Within DFT-r2SCAN, a neutral Ru vacancy (8-fold site) in Hf3Ru4Al (R-3m) (32-atom cell, from the pure elements) is found to have a defect formation enthalpy ΔH$_f$ of 2.24 eV.

The point defect $\mathrm{Vac_{Pd}}^{×}$ in H$_4$Na$_2$Pd (I4/mmm, tetragonal) (relative to the pure elements, supercell of 28 atoms) was studied in DFT (LDA) (remark: doubtful: it includes the strain energy of another functional's geometry), where its defect formation enthalpy ΔH$_f$ equals 2.26 eV.